Simulation summary

monoclinic Cu6Sn5, +3% biaxial strain in the (001) plane, other dimensions held | r²SCAN | N(E) within ~0.4 eV of E_F: 0.334 states/eV per atom | mean in-plane normal stress in the tension-positive convention: 5.585 GPa
HfZr2TiSe8 [P2/m], +1% biaxial strain in the (100) plane, other dimensions held | rev-vdW-DF2 | N(E) within ~0.4 eV of E_F: 0.229 states/eV per atom | strain energy E_s: 1.678 meV per atom | mean in-plane normal stress in the tension-positive convention: 1.248 GPa
Ta5W5N12 [P321] | r²SCAN | N(E) within ~0.4 eV of E_F: 0.344 states/eV per atom
Pt3PdSi2 [Amm2] | PBEsol | N(E) within ~0.4 eV of E_F: 0.185 states/eV per atom
NaFeO2 [R-3m], spins alternating (10-11) planes | LDA (remark: doubtful) | N(E) within ~0.4 eV of E_F: 0.713 states/eV per atom
Pb3SnRu2O9 [P4/mmm] | PBEsol | N(E) within ~0.4 eV of E_F: 0.370 states/eV per atom | spin polarisation near the Fermi level: -17.30 % | largest single-site spin moment (m_max): 0.960 Bohr magnetons
Cu2SSe [P3m1] | LDA | N(E) within ~0.4 eV of E_F: 0.303 states/eV per atom
Al4ZrC4 [P-3m1], -3% uniaxial strain along [1-100] | PBE | N(E) within ~0.4 eV of E_F: 0.117 states/eV per atom | strain energy E_s: 10.46 meV per atom | applied uniaxial stress (σ > 0 for tension): -9.301 GPa
HfWTi2O8 [Pmmm] | PBE (remark: doubtful) | N(E) within ~0.4 eV of E_F: 0.449 states/eV per atom
IrRu [R-3m] | PBE | N(E) within ~0.4 eV of E_F: 0.914 states/eV per atom
ordered W0.375Mo0.625N [P-3m1], -3% uniaxial strain along [1-100] | PBEsol | N(E) within ~0.4 eV of E_F: 0.372 states/eV per atom | strain energy E_s: 16.85 meV per atom | applied uniaxial stress (σ > 0 for tension): -17.85 GPa
Hf2Zr3VN6 [C2] | r²SCAN | N(E) within ~0.4 eV of E_F: 0.361 states/eV per atom